r²SCAN+D3(BJ) predicts that trigonal TiW2S2Se4 in P3m1 (-3.6% uniaxial strain along [11-20], other dimensions held) has a nearest-neighbor distance averaged over all atoms of 2.477 Å, a shortest S–neighbor distance in the first coordination shell of 2.405 Å and a longest center-to-vertex distance in the S coordination polyhedron of 2.420 Å.

mTASK predicts that monoclinic TaLa2NaO6 in P21/c (remark: doubtful) has a direction-averaged hole mass mh (harmonic mean) of 3.192 m₀.

PBEsol predicts that Mo2Al3 in I4/mmm (at 1.5 GPa) has a mean atomic volume of 15.0 Å³ per atom.

HSE06 predicts that monoclinic AlCu2BS4 in C2 has an a-axis length of 7.303 Å, a lattice constant b of 9.795 Å, a lattice parameter c of 5.166 Å, a mass per unit volume of 3.726 g/cm3 and a nearest-neighbor distance averaged over all atoms of 2.072 Å.

r2SCAN gives Fe8Ag in I4/mmm (-3.6% biaxial strain in the (001) plane) a net spin moment of 2.38 Bohr magnetons per atom.

MACE-MPA-0 (machine-learned potential) predicts that Ba2TaO4 in I4/mmm (-1.6% uniaxial strain along [001]) has a mean atomic volume of 16.7 Å³ per atom.

BLYP predicts that ilmenite-type VCuO3 in R-3 has a mean atomic volume of 10.7 Å³ per atom.

LDA predicts that rhombohedral GeP in R-3m has an electronic density of states near the Fermi level (within about 0.2 eV) of 0.084 states/eV per atom.